DFT results

Within B2GP-PLYP-D3(BJ)//ωB97X-D3(BJ), gaseous Ir(acac) (name: (acetylacetonato)iridium) (remark: not checked against measurements; a ground state's spin is unsure) is found to have an EA_adiab of 0.63 eV.